First-principles data

formula; space group; case; method; remark; result
Nb₅P₆; P6₃/mcm, No. 193; -; LAK; -; N(E) within ~0.4 eV of E_F 0.414 states/eV per atom
V₂SbTe; P6̄m2, No. 187; -; GGA-PBEsol; not the ground state; ΔH_f -0.08 eV/atom
InAl₅Sb₆; P3m1, No. 156; -; HSE06@PBE; -; calculated minimum vertical band gap 1.194 eV
ordered Cd₀.₆₂₅Zn₀.₃₇₅Te; Cm, No. 8; -; Stillinger-Weber (force field); without LO-TO splitting; highest phonon wavenumber at q = 0 (without LO–TO splitting) 261 cm⁻¹
AuAg₃; Pmmn, No. 59; uniaxial strain ε = +2.4% along [010]; PET-OMat-S (machine-learned potential); -; volume 18.0 Å^3/atom
CaPbTi₂O₆; Pmm2, No. 25; -; GGA-PBE; -; "D_calc 5.370 g/cm3; mean nearest-neighbor separation 1.973 Å; a 3.750 Å; b lattice parameter 7.623 Å; cell parameter along the c axis 4.748 Å; mean bond length between the Ca site and its 8 nearest neighbours 2.529 Å"
ZrHfSi2; Pmmm; -; PET-OMAD-S (machine-learned potential); -; volume 17.3 Å^3/atom
ordered In₀.₅Ga₀.₅Se₀.₅Te₀.₅; Fmmm, No. 69; uniaxial strain ε = +0.75% along [010]; GGA-PBEsol; -; largest Ga–ligand distance in the first coordination shell 2.646 Å
LaCuSTe; P2₁/c, No. 14; ε_biax = +1.5% in the (010) plane, all other strains zero; CHGNet 0.3.0 (machine-learned potential); -; "E_strain 3.643 meV per atom; mean biaxial stress (tension positive) 1.530 GPa"
β-Mg₃As₂; P3̄m1, No. 164; -; BLYP+D3(BJ); -; B_0 64 GPa
MnRuCo2Si2; P-3m1; -; GGA-PBEsol; -; net magnetic moment μ 0.83 μ_B/atom
brannerite-type CuV₂O₆; C2/m, No. 12; -; PBE+D2; not the ground state; net magnetic moment μ 0.00 μ_B/atom
ordered In₀.₅Ga₀.₅S; -; ultrathin sheet, strained +2% along both in-plane axes; GGA-PBE; -; "mean nearest-neighbor separation 2.483 Å; vertical distance between the top and bottom atoms 4.870 Å; shortest bond length from S to its first coordination sphere 2.437 Å; largest S–ligand distance in the first coordination shell 2.529 Å"
TaNbVN₃; P3m1, No. 156; -; PET-OMAD-S (machine-learned potential); -; volume 10.0 Å^3/atom
YIn₃Al₂N₆; Cm, No. 8; -; GGA-PBE; -; "D_calc 5.499 g/cm3; mean nearest-neighbor separation 2.007 Å; a 11.45 Å; b lattice parameter 3.423 Å; cell parameter along the c axis 9.704 Å; lattice parameter β (conventional cell) 114.9 °"
ordered Al₀.₅InGa₀.₅O₃; R3, No. 146; -; GGA-PBE; -; calculated minimum vertical band gap 2.094 eV